Calculated properties

With r2SCAN meta-GGA, we obtain for Ti2Fe4Ga3 (P-3m1) a calculated Eg of 0.00 eV.

Calculations on Li2UV2S6 (C2/m) with HSE06 hybrid DFT yield a calculated smallest direct gap of 1.13 eV.